With r2SCAN, we obtain for neutral antisite gold on the lanthanum sublattice (AuLa) in LaAuS2 (Pmma) (32-atom supercell) a theoretical widest gap in the density of states around E_F of 1.149 eV and a theoretical highest occupied to lowest unoccupied eigenvalue gap of 0.000 eV.

Calculations on Zn3AsPO8 (P1) with DD-r2SCANH yield an absorption edge at α = 10 μm⁻¹ of 7.498 eV, an optical reflectivity at a wavelength of 589 nm of 6.165 %, a n(589 nm) of 1.661, a 589 nm extinction coefficient of 0.000, a n(193 nm) of 1.848 and a 193 nm extinction coefficient of 0.002.

With HSE06, we obtain for a hafnium dopant on a tantalum site (HfTa) (site 2 of 3) in TiTa3Mo4 (P4/mmm) (1 out of 12) an electronic DOS in a window of about ±0.4 eV centered on the Fermi energy of 0.903 states/eV per atom.

With PBEsol, we obtain for CaScNi2Al4 (Amm2) a mean atomic volume of 16.6 Å3/atom.

Calculations on CaYPt2 (Amm2) with HSE06 yield a theoretical band gap of 0.00 eV.

Calculations on Sr3InAlSi2 (Imm2) with PET-OMAD-S (machine-learned potential) yield a ΔH_f of -0.42 eV per atom.

Calculations on a nickel dopant on an iron site (NiFe) in FePt2Sn4 (P-1) (1 out of 4) with r2SCAN yield a substitution energy of -0.60 eV.

With HSE06, we obtain for the (10-10) surface of La3RhAl3Sn2 (P-62m) (19.3 Å film) (remark: doubtful: it includes the strain energy of another functional's geometry) a specific surface energy of 0.89 J/m^2.

With LDA+U, we obtain for UV2O6 (P-31m) (remark: doubtful) an electronic DOS in a window of about ±0.4 eV centered on the Fermi energy of 0.571 states/eV per atom and a spin polarization around the Fermi energy of 84.74 %.

With PBEsol, we obtain for Mn3Al2B2 (Cmmm) a mean atomic volume of 9.8 Å3/atom.

Calculations on a sheet of SnH2F2 (P21) (1 layer) with rVV10 (remark: doubtful: a label or description may not fit the structure that was computed) yield a unit-cell parameter a of 5.032 Å and a cell length b of 5.201 Å.

Calculations on neutral interstitial carbon (C_i) in Hf6NbC7 (R-3m) (42-atom supercell) with PBEsol yield an electronic DOS in a window of about ±0.4 eV centered on the Fermi energy of 0.210 states/eV per atom.

With r2SCAN, we obtain for the (100) surface of SrPdAuSn2 (P4/nmm) (9.3 Å film) an electronic DOS in a window of about ±0.2 eV centered on the Fermi energy of 0.529 states/eV per atom.

With PBEsol, we obtain for Ti6CuAlGa (P-6) a mean atomic volume of 15.8 Å3/atom.

With BEEF-vdW, we obtain for Mo2VO6 (P42/mnm) (remark: doubtful: it includes the strain energy of another functional's geometry) a ΔH_f of -2.05 eV per atom.

With optB88-vdW, we obtain for a K2Pd3Te4(0 0 1) slab (Fmmm) (film 6.7 angstroms in thickness) a theoretical band gap of 0.45 eV.